First-principles data

As measured, In2O3 (R-3c) has a formation enthalpy of -925.92 kJ/mol (α, 298 K). Within SevenNet-0 (machine-learned potential), corundum-type In2O3 is found to have a formation energy from the elements of -1.60 eV/atom. Within PBE, Pt3Hg3In2 (space group Pm) is found to have a formation energy from the elements of -0.10 eV/atom. When NaSH (II, R-3m) is measured, the formation enthalpy is -56.5 kcal/mol. tetragonal NaSH (space group P4/nmm, tetragonal) was studied in PET-OMAD-S+D3(BJ) (machine-learned potential), where its formation energy from the elements equals -0.76 eV/atom. rhombohedral Ta2MoCo9 (space group R3m, rhombohedral) was studied in LAK (remark: doubtful: it includes the strain energy of another functional's geometry), where its formation energy from the elements equals 0.29 eV/atom.